According to HSE06 hybrid DFT, Al7P2As2Sb3 (R3m) has a volume of 24.8 Å³ per atom.

At the vdW-DF-cx level, NbRu2Al (Fm-3m) shows a density of states within about 0.2 eV of the Fermi level of 0.081 states/eV per atom.

At the r2SCAN meta-GGA level, AlBP2 (Pmn2_1) (+1.6% axial strain in the [001] direction) shows a longest distance from P to its first shell of neighbours of 2.092 Å and a mean transverse strain of -0.198 %.

At the r²SCAN+SOC level, Cs2ThSnS4 (P2/m) shows a calculated band gap of 1.53 eV.

At the HSE06 hybrid DFT level, Na2CaPbBr6 (R3) shows a calculated smallest direct gap of 4.848 eV.

According to PET-MAD-S 1.6 (machine-learned potential), Hf2ScCu3Al6 (C2/m) has a transverse speed of sound in a polycrystal of 3.264 km/s and an elastic Debye temperature of 428.9 K.

At the rVV10 level, Hf2NbSb (P4/mmm) shows an energy of formation of -0.26 eV per atom.

At the HSE06 hybrid DFT level, CsLaTe2 (R3m) shows a calculated smallest direct gap of 2.837 eV and a hole mass (harmonic mean over directions) of 0.561 m_e.